According to PBEsol, lithium-site copper (Cu(Li)) in Sn₄IrLi [No. 69] (site fraction 1/4) has a substitution energy of 1.20 eV.
According to LDA, tantalum-site tungsten (W(Ta)) in TaZr₃Si₂ [No. 42] (site fraction 1/6) (remark: doubtful: it includes the strain energy of another functional's geometry) has a substitution energy of 0.63 eV.
According to SevenNet-l3i5 (machine-learned potential), B substituting for N in Ti3InN [R-3m] (1 in 7) has a substitution energy of 2.83 eV.
According to PBEsol, selenium-site tellurium (Te(Se)) in VTl₃Se₄ [No. 217] (site fraction 1/16) has a substitution energy of 0.55 eV.
At the HSE06 level, Pt substituting for Al (next to 2 Co and 6 Ru) in Ru2CoAl3 [Fmmm] (1 in 12) (remark: doubtful: it includes the strain energy of another functional's geometry) shows a substitution energy of 1.96 eV.
According to PET-OMat-S (machine-learned potential), germanium-site boron (B(Ge)) in thortveitite-type Sc₂Ge₂O₇ (site fraction 1/6) has a substitution energy of 0.55 eV.
According to PET-MAD-S 1.6 (machine-learned potential), gallium-site germanium (Ge(Ga)) in GaPdCaSr [No. 5] (site fraction 1/7) has a substitution energy of -0.33 eV.
According to rev-vdW-DF2, P substituting for Se (site 3 of 3) in ZrSn2Se6 [P-3m1] (1 in 24) (remark: doubtful: it includes the strain energy of another functional's geometry) has a substitution energy of 1.72 eV.